First-principles data

Compound	Symmetry	System	Functional	Largest lasting moment of a d shell in the paramagnet [μB]	Largest instantaneous moment of a d shell [μB]	Mass enhancement of the quasiparticles
tetragonal NbV4Mn5 (110)	No. 123	6.1 Å film	PBEsol+DMFT	1.346	2.469	1.973